compound	functional	remark	result
single Bi atom on freestanding InSe monolayer with one Se vacancy in the top Se layer	rev-vdW-DF2 on r²SCAN+rVV10 geometries	not checked against measurements; the path crosses beside the opening; may not be converged; from below, a trap on the path costs more to leave	barrier to pass through the sheet from where it lands (from above) 2.92 eV; barrier to pass through the sheet from where it lands (from below) 1.00 eV
single In atom on freestanding pristine monolayer 1T-HfS₂	RPBE on r²SCAN+rVV10 geometries	not checked against measurements; may not be converged	barrier to pass through the sheet from where it lands 5.42 eV
single V adatom on a free-standing pristine 1H-NbS₂ monolayer	rev-vdW-DF2	not checked against measurements	barrier to pass through the sheet from where it lands 2.62 eV
K single atom on free-standing 1L 1T-PtSe₂ with one V_Pt	HSE06+rVV10 on r²SCAN+rVV10 geometries	not checked against measurements; the highest hop lies on one face, not in the crossing	barrier to pass through the sheet from where it lands (from above) 1.34 eV; barrier to pass through the sheet from where it lands (from below) 1.51 eV